Computed values

Within ωB97M-V//ωB97X-D3(BJ), the gas-phase protolysis Al(CH3)2(NH2) + NH3 → Al(CH3)(NH2)2 + CH4 is found to have a molar reaction enthalpy ΔrH at T = 298 K of -89.9 kJ mol⁻¹, a Gibbs free energy change for the reaction at 100 °C and 1 bar of -88.1 kJ mol⁻¹, a Gibbs free energy change for the reaction at 200 °C and 1 bar of -88.0 kJ mol⁻¹, a Gibbs free energy change for the reaction at 300 °C and 1 bar of -87.9 kJ mol⁻¹ and a Gibbs free energy change for the reaction at 400 °C and 1 bar of -87.9 kJ mol⁻¹. An N atom (bonded to 2 C and Hf, and to Ga of the surface; N-C 1.49 to 1.50 Å, N-Hf 2.20 Å, N-surface Ga 2.02 Å) of intact adsorbed HfCp(NMe2)3 on pristine (010) facet of β-phase Ga₂O₃ (surface coverage 0.73 nm⁻²) was studied in HSE06 ΔSCF on r²SCAN+rVV10 geometries (remark: not checked against measurements; the surface is metastable, as it has a lower form; partly dissociated, with a bond stretched by over 18%; a bond of the surface opens), where its N 1s core-level shift (CLS) vs. N bonded to 2 C and Hf in gas-phase CpHf(NMe2)3, averaged over 3 such atoms equals 2.01 eV.